Cd2Ca (Imma, no. 74) | r²SCAN | Δa/a (%) per 1% ΔV/V: 0.24 | percent change in lattice parameter b per 1% change in volume: 0.58 | percentage lattice strain Δc/c at 1% volume dilatation: 0.18